DFT (PBEsol) gives paramelaconite (Cu<sub>4</sub>O<sub>3</sub>) (ε<sub>biax</sub> = -2.4% in the (110) plane, all other strains zero) a net magnetic moment of 0.12 μB/atom.
DFT (PBEsol) gives Cd1 Pb2 Se1 Te2 in #139 (remark: without LO-TO splitting) a highest zone-center phonon frequency of 160 cm-1.
PET-OMAD-S+D3(BJ) (machine-learned potential) predicts that Hf1 Mg2 N4 Zr1 in #10 has a bulk modulus of 188 GPa.
DFT (PBEsol) gives Co4 Mn2 Pt3 in #12 (-1.2% (001) biaxial strain) a longest distance from Pt to its first shell of neighbours of 2.708 Å and a strain normal to the (001) plane of 1.234 %.